DFT results

r2SCAN meta-GGA gives InRuTb2 (Fm-3m) (remark: 4f moments left out) a total magnetic moment per atom of 0.00 μB/atom.
r²SCAN+rVV10 predicts that YRbO2 (R-3m) has a total magnetic moment per atom of 0.00 μB/atom.
r2SCAN meta-GGA gives CeNa2P2 (P-3m1) a total magnetic moment per atom of 0.00 μB/atom.
HSE06+D3 gives MoSeS (P6_3mc) a total magnetic moment per atom of 0.00 μB/atom.
r²SCAN+D4 predicts that UO3 (P-1) has a total magnetic moment per atom of 0.00 μB/atom.
r2SCAN meta-GGA gives Li2PbSe2 (P-3m1) a total magnetic moment per atom of 0.00 μB/atom.
r²SCAN+rVV10 gives Re4Se3S5 (P1) a total magnetic moment per atom of 0.00 μB/atom.
r2SCAN meta-GGA predicts that cubic Laves phase Al2Ca has a total magnetic moment per atom of 0.00 μB/atom.
r²SCAN+rVV10 predicts that CoTeSeCl2 (Cm) has a total magnetic moment per atom of 0.10 μB/atom.
r2SCAN meta-GGA predicts that W2ThSiC (Cmcm) has a total magnetic moment per atom of 0.00 μB/atom.
r2SCAN meta-GGA predicts that BeS2 (I-42d) has a total magnetic moment per atom of 0.00 μB/atom.
r²SCAN+U gives CuCrO2 (I41/amd) a total magnetic moment per atom of 0.00 μB/atom.